1. wurtzite GaN, iron-tin pair (Fe_Ga–Sn_Ga), charge 0, spin 2, about Cs symmetry, nucleus: Ga with 4 N at 1.92 to 1.96 Å, 3.26 Å from the atom with the most spin, mean of 2 alike: HSE quadrupole coupling eQVzz/h of ⁶⁹Ga 6.32 MHz, field-gradient asymmetry η 0.54, net spin on the atom (in its Voronoi cell) 0.004 electrons, net s spin on the atom (in its PAW sphere) 0.001 electrons, net p spin on the atom (in its PAW sphere) 0.002 electrons, net d spin on the atom (in its PAW sphere) 0.001 electrons